## palladium indium selenide PdIn2Se4 [P4/mcc]
PET-MAD, harmonic, on a structure that the potential relaxed and DFT didn't results
frequency of the softest zone-centre optic mode with a machine-learning interatomic potential (negative when imaginary): 35 1/cm
highest Γ-point phonon frequency without LO-TO splitting (machine-learning potential): 235 1/cm
lowest phonon frequency at cell-doubling wavevectors from a machine-learning potential (negative if imaginary): 27 1/cm
largest imaginary phonon frequency from a machine-learning potential (given as negative, 0 if none): 0 1/cm
highest phonon frequency from a machine-learned interatomic potential: 235 1/cm
mean phonon frequency ⟨ω⟩ (MLIP): 134 1/cm